Task: estimate the r2SCAN+U result for FeAs2O6 [#12].
Answer: magnetic moment per atom 0.00 μB per atom

Task: estimate the r²SCAN result for Y2FeC4 [#72].
Answer: magnetic moment per atom 0.00 μB per atom

Q: What does r²SCAN give for CoV2S4 [#12]?
A: The magnetic moment per atom is 0.14 μB per atom.

Task: estimate the r²SCAN result for Ce2MnN3 [#71].
Answer: magnetic moment per atom 0.00 μB per atom

Task: estimate the r²SCAN result for Ba3Rh2RuO9 [#160].
Answer: magnetic moment per atom 0.13 μB per atom

Q: What does r2SCAN+U give for SrV(AsO4)2 [C2/m]?
A: The magnetic moment per atom is 0.00 μB per atom.

Task: estimate the r²SCAN result for GdWO4Cl [#12].
Answer: magnetic moment per atom 0.00 μB per atom

Task: estimate the r2SCAN+U result for FeSbO4 [#65].
Answer: magnetic moment per atom 0.00 μB per atom

Task: estimate the r2SCAN+U result for Co2Mn3O8 [#31].
Answer: magnetic moment per atom 0.23 μB per atom

Q: What does r²SCAN give for CuRh2O4 [#141]?
A: The magnetic moment per atom is 0.14 μB per atom.

Task: estimate the r2SCAN+U result for Zn2Mn3O8 [C2/m].
Answer: magnetic moment per atom 0.69 μB per atom

Q: What does r²SCAN give for Ca4IrO6 [#167]?
A: The magnetic moment per atom is 0.09 μB per atom.